DFT results

* amorphous InGaZnO4 quenched at 3 K/ps, O atom (bonded to 4 In; 2.64 Å from the defect) at interstitial H (charge -1; as H on metal; nearest metals In at 1.8 Å, Ga at 2.1 Å, Ga at 2.6 Å, Ga at 2.8 Å and Ga at 2.8 Å): LAK on r²SCAN geometries (remark: such values missed their lab check; a learned potential made the glass; usually not the lowest form at this charge; includes a lasting rearrangement of the glass) ¹⁷O C_Q 3.16 MHz